Calculated properties

r2SCAN+U gives CoCrTeO$_{6}$ (P$\bar{3}$1c) a mean Bader basin volume (Co) of 9.3 Å³, a mean Bader basin volume (Cr) of 6.9 Å³, a mean Bader basin volume (Te) of 8.5 Å³ and a mean Bader basin volume (O) of 11.9 Å³. r²SCAN predicts that MnNi$_{15}$Ge$_{4}$ (P4/mmm) has a field gradient Vzz (Mn) of 0.41 ×10²¹ V/m², a field gradient's asymmetry (Mn) of 0.00, a quadrupole coupling size (Mn) of 3.26 MHz and a highest NQR line (Mn) of 0.979 MHz. r²SCAN gives CoIrSi (P4/nmm) a plasma frequency of 3.19 eV, a rms Fermi velocity of 2.81 ×10⁵ m/s, a resistivity times mean free path of 18.0 ×10⁻¹⁶ Ω m², a lowest plasma frequency of 2.97 eV, a highest plasma frequency of 3.59 eV and a resistivity times mean free path along best axis of 15.2 ×10⁻¹⁶ Ω m². r2SCAN+rVV10 gives Rb$_{3}$AlSb$_{2}$ (Ibam) a distance to the next valence band of 0.17 eV. r²SCAN gives Nb$_{14}$WIn (P4/mmm) an interband ε2 (0.5 eV) of 109, an interband ε2 (0.75 eV) of 74, an interband ε2 (1 eV) of 59, an interband ε2 (1.25 eV) of 40, an interband ε2 (1.5 eV) of 34 and an interband ε2 (2 eV) of 23. r²SCAN predicts that VNiCuZn (P4mm) has a states at the Fermi level per eV per atom of its element (V 3d) of 1.31, a states at the Fermi level per eV per atom of its element (Ni 3d) of 0.61, a states at the Fermi level per eV per atom of its element (Cu 3d) of 0.14 and a states at the Fermi level per eV per atom of its element (Zn 3d) of 0.009. r²SCAN predicts that KNaLaBiO$_{5}$ (P4/nmm) has an electron density of states mass of 0.50 m_e, an effective density of conduction states at 300 K of 8.9e+18 per cm³, a distance to the next conduction band of 0.70 eV, a hole mass of 2.6 m_e, a hole density of states mass of 12 m_e and an effective density of valence states at 300 K of 9.9e+20 per cm³. r2SCAN+rVV10 predicts that BaMn$_{2}$Se$_{3}$ (Cmcm) has a hole mass (along c) of 0.32 m_e and a hole mass (along a) of 9.1 m_e. r²SCAN gives TiCrNi$_{6}$ (P$\bar{6}$m2) a states at the Fermi level per eV per atom of its element (Ti 3d) of 0.17, a states at the Fermi level per eV per atom of its element (Cr 3d) of 2.09 and a states at the Fermi level per eV per atom of its element (Ni 3d) of 0.79. r²SCAN predicts that PdGa$_{6}$Ge$_{2}$ (P$\bar{6}$2m) has a resistivity times mean free path along worst axis of 12.9 ×10⁻¹⁶ Ω m². r²SCAN predicts that Sr2RhGa7 (P-4m2) has an electrons per atom (filled shells, Rh 4d) of 8.5, a band centre from the Fermi level (filled shells, Rh 4d) of -2.02 eV, an electrons per atom (filled shells, Ga 4s) of 1.1, a band centre from the Fermi level (filled shells, Ga 4s) of -6.67 eV, an electrons per atom (filled shells, Ga 4p) of 2.3 and a band centre from the Fermi level (filled shells, Ga 4p) of -3.25 eV. r²SCAN gives SrCl$_{2}$F$_{2}$ (C2/m) a volume of 22.1 Å³/atom.